Formula, Space group, Case, Functional, Remark, Result
PtAlSi(100) surface, "F-43m, no. 216", half a layer of Pt termination above AlSi, DFT (r2SCAN), -, change in distance of the outermost Pt atoms from the slab midplane on relaxation -0.39 angstrom
SrAl4, I4/mmm, "(101) surface, ending in half a plane of Sr over Al", DFT (r2SCAN), -, change in distance of the outermost Sr atoms from the slab midplane on relaxation -0.28 angstrom
copper, -, Cu-vacancy-assisted migration of Cu-site Ta, DFT (r2SCAN), -, Em (3D) 0.76 eV; energy at the top of the highest solute-atom jump 0.76 eV; activation energy of the diffusion coefficient 1.89 eV; formation energy ΔEf per vacancy 1.18 eV; Eb(sol–vac) (attraction positive) 0.05 eV
aluminium nitride, -, As_N defect, DD-RSH-CAM, further charges may be stable, transition level ε(+4/+3) measured from the VBM 0.25 eV; transition level ε(+4/+3) measured down from the CBM 6.22 eV; transition level ε(+3/+1) measured from the VBM 1.09 eV; transition level ε(+3/+1) measured down from the CBM 5.38 eV; transition level ε(+1/0) measured from the VBM 1.77 eV; transition level ε(+1/0) measured down from the CBM 4.70 eV